Pd2Si in P-62m, Re solute, element-rich limits at μ_i = μ_i(pure element) or where a vacancy formation energy reaches zero, other compounds neglected by PBEsol on r2SCAN geometries (remark: the same calculation in r2SCAN missed its lab check) → equilibrium activation energy of diffusion by Pd vacancies, from its most stable site (Pd-rich) 3.06 eV, equilibrium activation energy of diffusion by Pd vacancies, from its most stable site (Si-rich) 1.90 eV